Computed values

Calculations on beta-GeTe with r2SCAN+rVV10 yield a density of 6.33 g/cm³ and a cohesive energy of 3.30 eV/atom. As measured, it has a density of 6.16 g/cm³ (cubic, 298 K). As measured, GeTe (R3m) has a cohesive energy of 589 kJ/mol (heats of formation).
With DFT (r2SCAN), we obtain for ScTi$_{4}$C$_{4}$O [No. 129] a density of 4.78 g/cm³, an energy above competing phases of 14 meV/atom, a cohesive energy of 7.06 eV/atom and a states at Fermi level of 0.24 per eV per atom.
With DFT (r2SCAN), we obtain for Ta$_{3}$VB$_{8}$ [No. 191] a density of 10.72 g/cm³, an energy above competing phases of 54 meV/atom, a cohesive energy of 7.21 eV/atom and a states at Fermi level of 0.34 per eV per atom.
Calculations on WMn2P12 [C2/c] with DFT (r2SCAN) yield a density of 5.10 g/cm³, an energy above competing phases of 5 meV/atom and a cohesive energy of 3.99 eV/atom.
Calculations on B2 ScPt with DFT (PBEsol) yield a density of 11.51 g/cm³, an energy above competing phases of 7 meV/atom and a states at Fermi level of 0.63 per eV per atom.
With hybrid DFT (HSE06), we obtain for SrAgAlSb$_{2}$ [No. 156] a density of 5.39 g/cm³ and an energy above competing phases of 125 meV/atom.
With DFT (r2SCAN), we obtain for Ba$_{6}$PdTi$_{2}$O$_{11}$ [No. 71] a density of 6.24 g/cm³, an energy above competing phases of 14 meV/atom and a cohesive energy of 5.79 eV/atom.
Calculations on Co$_{2}$Sn$_{5}$ [No. 15] with DFT (r2SCAN) yield a density of 8.46 g/cm³, an energy above competing phases of 179 meV/atom, a cohesive energy of 3.50 eV/atom and a states at Fermi level of 0.51 per eV per atom.
With DFT (r2SCAN), we obtain for V$_{2}$Au$_{3}$N [No. 164] a density of 13.95 g/cm³, an energy above competing phases of 34 meV/atom, a cohesive energy of 4.58 eV/atom and a states at Fermi level of 0.43 per eV per atom.
Calculations on AgCdGaSiP$_{2}$S$_{2}$ [No. 113] with DFT (r2SCAN) yield a density of 4.27 g/cm³, an energy above competing phases of 38 meV/atom and a cohesive energy of 3.50 eV/atom.
With r2SCAN+rVV10, we obtain for Na$_{4}$CdP$_{2}$ [No. 11] a density of 2.86 g/cm³, an energy above competing phases of 4 meV/atom and a cohesive energy of 2.30 eV/atom.
Calculations on Ir$_{8}$ZnAl$_{7}$ [No. 221] with DFT (r2SCAN) yield a density of 13.89 g/cm³, an energy above competing phases of -3 meV/atom, a cohesive energy of 6.20 eV/atom and a states at Fermi level of 0.10 per eV per atom.
Calculations on KAgSe2 [Imma] with r2SCAN+rVV10 yield a density of 4.98 g/cm³, a cohesive energy of 2.85 eV/atom and a states at Fermi level of 0.451 per eV per atom.
With DFT (r2SCAN), we obtain for RbKBi2O6 [Fm-3m] a density of 7.05 g/cm³, an energy above competing phases of 82 meV/atom, a cohesive energy of 3.52 eV/atom and a states at Fermi level of 0.41 per eV per atom.
With r2SCAN+rVV10, we obtain for BeGaAsTe [No. 156] a density of 5.19 g/cm³, an energy above competing phases of 26 meV/atom and a cohesive energy of 3.55 eV/atom.
With DFT (r2SCAN), we obtain for Tm$_{6}$YS$_{8}$ [No. 225] a density of 7.12 g/cm³, an energy above competing phases of 8 meV/atom and a states at Fermi level of 0.28 per eV per atom.
Calculations on TlBa$_{2}$PbO$_{6}$ [No. 12] with r2SCAN+rVV10 yield a density of 8.30 g/cm³, a cohesive energy of 4.47 eV/atom and a states at Fermi level of 0.295 per eV per atom.
With r2SCAN+rVV10, we obtain for ordered Zn$_{6}$Ga$_{0.5}$Al$_{1.5}$Sb$_{4}$Te$_{5}$ [No. 1] a density of 5.33 g/cm³, an energy above competing phases of 39 meV/atom and a cohesive energy of 2.75 eV/atom.
With DFT (r2SCAN), we obtain for DyAlB$_{4}$ [No. 191] a density of 6.40 g/cm³, an energy above competing phases of 223 meV/atom and a states at Fermi level of 0.21 per eV per atom.
With DFT (r2SCAN), we obtain for MoOs$_{3}$Si$_{4}$ [No. 146] a density of 11.97 g/cm³, an energy above competing phases of 49 meV/atom, a cohesive energy of 6.40 eV/atom and a states at Fermi level of 0.57 per eV per atom.
Calculations on As2 K1 P1 Zn4 [P4/mmm, tetragonal] with DFT (r2SCAN) yield a density of 4.75 g/cm³, an energy above competing phases of 1 meV/atom and a cohesive energy of 2.38 eV/atom.
With r2SCAN+rVV10, we obtain for Cs$_{4}$CuTa$_{3}$F$_{22}$ [No. 2] a density of 4.80 g/cm³, an energy above competing phases of 34 meV/atom and a cohesive energy of 4.99 eV/atom.
With DFT (r2SCAN), we obtain for SiO$_{2}$ [No. 192] a density of 2.33 g/cm³, an energy above competing phases of 30 meV/atom and a cohesive energy of 6.44 eV/atom. Measurements on SiO2 (phase not stated) find a cohesive energy of 424 kcal/mol. Measurements on SiO2 (α) find a density of 2.6 g/cm³.
With DFT (r2SCAN), we obtain for LiNiGa [No. 164] a density of 6.22 g/cm³, an energy above competing phases of 7 meV/atom, a cohesive energy of 3.37 eV/atom and a states at Fermi level of 0.38 per eV per atom.
Calculations on Ba4SrFeOs2O12 [R-3m] with r2SCAN+U yield a density of 7.31 g/cm³, an energy above competing phases of 8 meV/atom and a states at Fermi level of 0.35 per eV per atom.
Calculations on K$_{2}$NaSbSeS$_{3}$ [No. 4] with r2SCAN+rVV10 yield a density of 3.06 g/cm³, an energy above competing phases of 0 meV/atom and a cohesive energy of 3.24 eV/atom.
With DFT (r2SCAN), we obtain for TlRaO$_{3}$ [No. 221] a density of 9.75 g/cm³, an energy above competing phases of 113 meV/atom, a cohesive energy of 3.85 eV/atom and a states at Fermi level of 0.30 per eV per atom.
With r2SCAN+rVV10, we obtain for ScOBr [No. 87] a density of 4.02 g/cm³ and a cohesive energy of 5.86 eV/atom.
Calculations on PbGa$_{4}$Ge$_{3}$Sb$_{4}$O$_{24}$ [No. 25] with DFT (r2SCAN) yield a density of 6.83 g/cm³, an energy above competing phases of 27 meV/atom and a cohesive energy of 4.60 eV/atom.
With r2SCAN+U, we obtain for Ca$_{2}$CuO$_{3}$ [No. 71] a density of 4.27 g/cm³ and an energy above competing phases of -4 meV/atom. In the lab, it shows a density of 4.21 g/cm³ (single crystal, X-ray density).
With DFT (r2SCAN), we obtain for SrNdGaO$_{4}$ [No. 63] a density of 6.65 g/cm³ and an energy above competing phases of 20 meV/atom.
With r2SCAN+U, we obtain for Bi$_{3}$Mn$_{4}$InO$_{14}$ [No. 155] a density of 7.73 g/cm³ and an energy above competing phases of 38 meV/atom.